First-principles data

Within DFT (r2SCAN), BaHg2(AsO4)2 [P-1] is found to have a computed band gap of 2.4 eV. Within HSEsol, Mg2 O4 Pb1 [P4122, tetragonal] is found to have a computed band gap of 3.1 eV. Mn2Au2Te [C2/m] was studied in r²SCAN+rVV10, where its computed band gap equals 0.0 eV. La2 Mg1 Sn1 Te6 [Pmm2, orthorhombic] was studied in r²SCAN+rVV10, where its computed band gap equals 0.0 eV. Cu1 O2 Pd1 [Pmm2, orthorhombic] was studied in DFT (r2SCAN), where its computed band gap equals 0.0 eV. Within r²SCAN+rVV10, As2 Se1 Zn4 [C2, monoclinic] is found to have a computed band gap of 0.4 eV. Mg4 Sr1 [Fm-3m, cubic] (no spin) was studied in DFT (r2SCAN), where its computed band gap equals 0.0 eV. WRe6C3N [P63mc] was studied in hybrid DFT (HSE06), where its computed band gap equals 0.0 eV.